First-principles data

Compound	Space group	System	Functional	Computed band gap E_g [eV]
Al3Cu3Pt4	P3m1, #156	(11-20) slab, 4.2 Å thin film	hybrid DFT (HSE06)	0.00